Calculated properties

Task: estimate the transition-state theory on r2SCAN+rVV10 result for the reaction O-H* + Ru(PhEt)(Et-chd) → O-Ru(PhEt)(Et-chd·H)* (Ru(PhEt)(Et-chd) = (1-ethyl-1,4-cyclohexadiene)(ethylbenzene)ruthenium) at a full inhibitor layer of acetic acid (bound by AcOH + OH* → C2H3O2* + H2O; 3.4 per nm²) on a-SiO₂ with a surface OH coverage of 4.1 per nm² (lateral cell area 1.45 nm², under 10 Pa of gas) (remark: not checked against measurements; a spectator ligand has slipped on or left its metal; an unconfirmed saddle; one patch of a glass that a learned potential made; the slab has a lower form; with estimated vibrations).
Answer: log10 of the prefactor of the reaction from the adsorbed state in s⁻¹ (250 °C) 13.0 and log10 of the rate constant of the reaction from the adsorbed state in s⁻¹ (250 °C) -13.7

Q: What does transition-state theory on r2SCAN+rVV10 give for the reaction Hf(MeCp)2Me(OMe) → Hf(MeCp)2(OMe)* + Me* (Hf(MeCp)2Me(OMe) = methoxo(methyl)bis(methylcyclopentadienyl)hafnium) at a full inhibitor layer of ethanol (bound by EtOH → C2H5O* + ½ H2; 6.7 per nm²) on W (110), bare (lateral cell area 1.48 nm², under 10 Pa of gas) (remark: not checked against measurements; an unconfirmed saddle; the inhibitors move aside, over an unknown barrier; with estimated vibrations)?
A: The log10 of the prefactor of the reaction from the adsorbed state in s⁻¹ (250 °C) is 9.7 and the log10 of the rate constant of the reaction from the adsorbed state in s⁻¹ (250 °C) is -15.1.

Task: estimate the transition-state theory on r2SCAN+rVV10 result for the reaction [C2F3O2]* + MoO2Cl2 → Cl* + [C2F3O2]MoO2Cl at a full inhibitor layer of CF3COOH (bound by CF3COOH + NH2* → C2O2F3* + NH3; 3.4 per nm²), less one molecule per cell, on amorphous Si3N4 with 4.3 NH2 and 4.3 NH per nm² (1.16 nm² cell, gas at 10 Pa) (remark: not checked against measurements; its edge-sharing tetrahedra may be unusually reactive; one patch of a glass that a learned potential made; the slab has a lower form; with estimated vibrations).
Answer: log10 of the prefactor of the reaction from the adsorbed state in s⁻¹ (400 °C) 13.2 and log10 of the rate constant of the reaction from the adsorbed state in s⁻¹ (400 °C) -2.1

Task: estimate the transition-state theory on r2SCAN+rVV10 result for the reaction [C5H7O2]* + Mo(C6H6)2 → [C5H7O2]Mo(C6H6)* + C6H6 at a full inhibitor layer of acetylacetone (enol) (bound by Hacac → C5H7O2* + ½ H2; 3.3 per nm²), less one molecule per cell, on Mo (110), bare (lateral cell area 1.54 nm², under 10 Pa of gas) (remark: not checked against measurements; from a constrained structure, not a true saddle; the constraint may raise the top; with estimated vibrations).
Answer: log10 of the prefactor of the reaction from the adsorbed state in s⁻¹ (250 °C) 11.8 and log10 of the rate constant of the reaction from the adsorbed state in s⁻¹ (250 °C) -11.6

Q: What does transition-state theory on r2SCAN+rVV10 give for the reaction SiMe3(NEt2) → SiMe3* + NEt2* (SiMe3(NEt2) = (diethylamino)trimethylsilane) on Cu (111), bare (lateral cell area 0.88 nm², under 10 Pa of gas) (remark: this method missed its lab check on sticking probabilities; crowded by its periodic images; with estimated vibrations)?
A: The log10 of the prefactor of the reaction from the adsorbed state in s⁻¹ (250 °C) is 12.7 and the log10 of the rate constant of the reaction from the adsorbed state in s⁻¹ (250 °C) is -5.0.

Task: estimate the transition-state theory on r2SCAN+rVV10 result for the reaction triazole → C2H2N3* + H* (by N-H scission; triazole = 1,2,4-triazole) on bare Ru(0001) (1.01 nm² cell, gas at 10 Pa) (remark: this method missed its lab check on sticking probabilities; with estimated vibrations).
Answer: log10 of the prefactor of the reaction from the adsorbed state in s⁻¹ (250 °C) 14.1 and log10 of the rate constant of the reaction from the adsorbed state in s⁻¹ (250 °C) 8.7

Task: estimate the transition-state theory on r2SCAN+rVV10 result for the reaction O-H* + Hf(NMe2)4 → O-Hf(NMe2)3* + HNMe2 (Hf(NMe2)4 = tetrakis(dimethylamido)hafnium) at a full inhibitor layer of ethanethiol (bound by EtSH + OH* → C2H5S* + H2O; 3.3 per nm²), less one molecule per cell, on a-HfO₂ with a surface OH coverage of 6.7 per nm² (lateral cell area 1.19 nm², under 10 Pa of gas) (remark: not checked against measurements; an unconfirmed saddle; one patch of a glass that a learned potential made; with estimated vibrations).
Answer: log10 of the prefactor of the reaction from the adsorbed state in s⁻¹ (250 °C) 9.9, log10 of the rate constant of the reaction from the adsorbed state in s⁻¹ (250 °C) 10.5, log10 of the reverse rate constant in s⁻¹ (250 °C) 11.1 and log10 of the reaction probability per collision (250 °C) 0.0

Q: What does transition-state theory on r2SCAN+rVV10 give for the reaction SiH3(NSi2H6) → SiH3* + NSi2H6* on bare TiN(100) slab (lateral cell area 1.16 nm², under 10 Pa of gas) (remark: this method missed its lab check on sticking probabilities; from a constrained structure, not a true saddle; with estimated vibrations)?
A: The log10 of the prefactor of the reaction from the adsorbed state in s⁻¹ (250 °C) is 13.7 and the log10 of the rate constant of the reaction from the adsorbed state in s⁻¹ (250 °C) is 12.7.

Task: estimate the transition-state theory on r2SCAN+rVV10 result for the reaction O-[C4H12NSi]* + Mo(NMe2)4 → O-Mo(NMe2)3* + [C4H12NSi]NMe2 (Mo(NMe2)4 = tetrakis(dimethylamido)molybdenum) at a full inhibitor layer of bis(dimethylamino)dimethylsilane (bound by SiMe2(NMe2)2 + H* → SiC4H12N* + C2H7N; 1.8 per nm²), less one molecule per cell, on a-Al₂O₃ with a surface OH coverage of 7.2 per nm² (lateral cell area 1.11 nm², under 10 Pa of gas) (remark: not checked against measurements; from a constrained structure, not a true saddle; its electronic state is in doubt; one patch of a glass that a learned potential made; the slab has a lower form; the true top may be higher; with estimated vibrations).
Answer: log10 of the prefactor of the reaction from the adsorbed state in s⁻¹ (250 °C) 13.6 and log10 of the rate constant of the reaction from the adsorbed state in s⁻¹ (250 °C) -10.4